Calculated properties

When RaMn₂P₂ [No. 139] is calculated with r2SCAN meta-GGA, the shear modulus G is 37 GPa and the Young modulus is 91 GPa.